Q: What does DFT (r2SCAN) give for the (1-10) surface of SrRhF6 (strontium rhodium fluoride) (space group P-1, no. 2) (F termination above F and F)?
A: The moment within spheres of topmost atoms (Rh) is 0.58 μB.

Q: What does DFT (r2SCAN) give for Cr4GeS8(111) (space group F-43m, no. 216) (Ge termination above 4 S, from the bulk band edges)?
A: The ionization energy is 6.40 eV.

Q: What does DFT (r2SCAN) give for RbPbIO6(10-12) (space group P6322, no. 182) (O termination above O and 2 O)?
A: The outer atoms move out from slab middle (O) is -0.28 Å.

Q: What does DFT (r2SCAN) give for a random substitutional alloy of Ti1.5Ta1.5Ge (space group I-4, no. 82)?
A: The volume is 16.9 Å³ per atom.

Q: What does r2SCAN with HSE06 band edges give for arsenic on the silicon site (As_{Si}) in Fe2TiSi (iron titanium silicide) (space group Fm-3m, no. 225) (in the growth that favours it most)?
A: The formation energy with Fermi level at valence band top (charge +1) is 0.47 eV and the formation energy with Fermi level at valence band top (charge 0) is 2.40 eV.

Task: estimate the hybrid DFT (HSE06) result for silicon on the zirconium site adjacent to titanium on the zirconium site (Si_{Zr}–Ti_{Zr}) in baddeleyite (zirconia) (remark: some electrons of Si_Zr–Ti_Zr(-2) may be the host's own).
Answer: binding energy (positive if they attract) (Si_Zr(-1) + Ti_Zr(-1) → Si_Zr–Ti_Zr(-2)) 0.17 eV

Task: estimate the DFT (r2SCAN) result for Heusler YPd2In(111) (half a layer of In termination above Pd).
Answer: outer atoms move out from slab middle (In) -0.17 Å

Q: What does hybrid DFT (HSE06) give for the (100) surface of Ba2Ti3O8 (space group C2/m) (ending in Ba over O, from the bulk band edges)?
A: The ionization energy is 3.35 eV.

Q: What does r2SCAN+U give for the (011) surface of SrMgCo2F8 (strontium magnesium cobalt fluoride) (space group P2/m, no. 10) (half a layer of MgF2 termination above F)?
A: The empty surface states below conduction bottom is 0.43 eV and the tensile surface stress averaged over directions is 0.1 N/m.

Q: What does r2SCAN with HSE06 band edges give for iron on the copper site (Fe_{Cu}) in Cu2CdGeTeS3 (space group Cm, no. 8) (in the growth that favours it most)?
A: The formation energy with Fermi level at valence band top (charge +1) is -0.05 eV, the formation energy with Fermi level at valence band top (charge 0) is 0.87 eV and the formation energy with Fermi level at valence band top (charge -1) is 2.71 eV.

Q: What does hybrid DFT (HSE06) give for germanium on the lanthanum site adjacent to nitrogen on the oxygen site (Ge_{La}–N_{O}) in A-lanthanum oxide?
A: The binding energy (positive if they attract) (Ge_La(+1) + N_O(-1) → Ge_La–N_O(0)) is 1.03 eV.

Q: What does hybrid DFT (HSE06) give for the (01-11) surface of Sr3Cr2MoO9 (space group P-3m1) (ending in Cr2MoO6 over Sr3O3, from the bulk band edges)?
A: The ionization energy is 6.17 eV.

Task: estimate the DFT (r2SCAN) result for the (011) surface of La3Ni3Si7 (lanthanum nickel silicide) (space group Amm2, no. 38) (Si termination above Ni, Si, La, Si and Si and, on the other side, La termination above Si, Ni, Si, La, Si and Ni).
Answer: mean surface energy 1.40 J/m² and mean tensile surface stress averaged over directions 1.7 N/m

Task: estimate the r2SCAN+rVV10 with HSE06 band edges result for interstitial Sb in Sb2Te2S (space group R-3m) (in the growth that favours it most) (remark: further charges may be stable).
Answer: formation energy with Fermi level at valence band top (charge +3) 0.77 eV, formation energy with Fermi level at valence band top (charge +2) 1.22 eV, formation energy with Fermi level at valence band top (charge +1) 1.67 eV and formation energy with Fermi level at valence band top (charge 0) 2.13 eV

Task: estimate the r2SCAN+rVV10 result for C6H4AgN5 (space group P-1, no. 2).
Answer: exfoliation energy 14.6 meV/Å², exfoliation energy 27 meV/atom, layer ionisation energy 5.44 eV, layer electron affinity 2.37 eV and layer thickness between outermost nuclei 5.55 Å

Q: What does DFT (r2SCAN) give for the (011) surface of Ba2La2Co4O11 (barium lanthanum cobalt oxide) (space group Pmmm, no. 47) (half a layer of O termination above O, from the bulk band edges)?
A: The ionization energy is 4.91 eV.

Task: estimate the hybrid DFT (HSE06) result for Li on Cd's site in CdGa4Sb4Se (space group R3m).
Answer: transition level above valence band (0/-1) 0.03 eV and transition level below conduction band (0/-1) 0.77 eV

Q: What does DFT (r2SCAN) give for the (100) surface of YSc4O (yttrium scandium oxide) (space group Cmcm, no. 63) (YSc4O termination above YSc4O)?
A: The tensile surface stress averaged over directions is 0.5 N/m.

Q: What does r2SCAN with HSE06 band edges give for silicon on the gallium site (Si_{Ga}) in α-Ga4GeO8 (site 4i at 0.46 0 0.28)?
A: The transition level above valence band (+1/0) is 4.21 eV and the transition level below conduction band (+1/0) is 0.04 eV.

Task: estimate the DFT (r2SCAN) result for a single germanium impurity atom in orthorhombic platinum silicide (remark: it replaces Si).
Answer: heat of solution at saturation 0.09 eV and change of volume 2.2 Å³ per solute atom

Q: What does DFT (r2SCAN) give for a random substitutional alloy of Sc0.75Zr2.25Fe2Si3 (space group Cmcm, no. 63)?
A: The mean sizes of spin moments in atomic spheres (Fe) is 2.03 μB.

Task: estimate the r2SCAN+rVV10 with HSE06 band edges result for chlorine on the oxygen site (Cl_{O}) in vanadium pentoxide (space group Cmcm, no. 63) (site 8f at 0 0.04 0.12).
Answer: transition level above valence band (+1/0) 2.70 eV and transition level below conduction band (+1/0) 1.00 eV

Task: estimate the DFT (r2SCAN) result for the (0001) surface of TaRu7 intermetallic (space group P-6m2, no. 187) (TaRu3 termination above 4 Ru and, on the other side, 4 Ru termination above TaRu3).
Answer: mean surface energy 2.60 J/m² and mean tensile surface stress averaged over directions 3.1 N/m

Task: estimate the r2SCAN+rVV10 result for Eu3Bi2S4F4 (space group I4/mmm, no. 139).
Answer: volume 20.1 Å³ per atom

Q: What does r2SCAN+rVV10 give for the (100) surface of C5H8O5Zn (space group P21/c) (ending in H over H, from the bulk band edges)?
A: The electron affinity is 1.52 eV.

Task: estimate the hybrid DFT (HSE06) result for the (100) surface of cubic BaTiO3 (space group Pm-3m) (ending in BaO over TiO2, from the bulk band edges).
Answer: electron affinity 0.37 eV
Experimentally, BaTiO3 (P4mm) has an electron affinity of 3.82 eV.

Task: estimate the DFT (r2SCAN) result for a single C ↔ Sc site swap in Sc3C4 (scandium carbide) (space group P4/mnc, no. 128) (charge: 0) (remark: ends as another defect, in which an exchanged atom lies far from the site that it was given).
Answer: energy to exchange two nearby atoms 6.23 eV

Task: estimate the r2SCAN+U result for a neutral vacant fluorine site (Va_{F}) in Ruddlesden–Popper Sr2FeO3F (F-rich) (remark: ends as O on F's site beside a vacancy of O).
Answer: formation energy 5.96 eV

Q: What does hybrid DFT (HSE06) give for the (100) surface of KAlTe2 (potassium aluminum telluride) (space group I4/mcm, no. 140) (Te termination above KAl, from the bulk band edges)?
A: The ionization energy is 5.88 eV.

Q: What does r2SCAN with HSE06 band edges give for O vacancy in AgHfO(AsO4) (space group C2/c) (site 4e at 0 0.07 0.25) (remark: further charges may be stable; The perfect crystal gains by a distortion that a defect or a carrier set off in another calculation, so it is probably unstable at 0 K, and these numbers are for the undistorted form)?
A: The unpaired electrons (charge +2) is 0.00, the unpaired electrons (charge +1) is 1 and the unpaired electrons (charge 0) is 0.00.

Q: What does DFT (r2SCAN) give for the (11-1) surface of LiSr2Al(CN2)4 (space group C2/c) (ending in 2 Sr over N, from the bulk band edges)?
A: The electron affinity is 1.09 eV.

Q: What does r2SCAN with HSE06 band edges give for the yttrium self-interstitial (Y_{i}) in yttrium aluminium monoclinic (YAM) (in the growth that favours it most)?
A: The formation energy with Fermi level at valence band top (charge -3) is 22.04 eV.